Crystal & Method & Remark & 0 K thermochemical threshold energy [eV] \\
\hline
the gas-phase dissociative electron attachment e⁻ + CH2Br2 → CH2Br + Br⁻ & PBE0-D3(BJ)//ωB97X-D3(BJ) & not checked against measurements & -0.55 \\
gas-phase dissociative electron attachment e⁻ + MgCl(NMe2) → Mg(NMe2) + Cl⁻ & CCSD(T)//ωB97X-D3(BJ) & not checked against measurements & 1.31 \\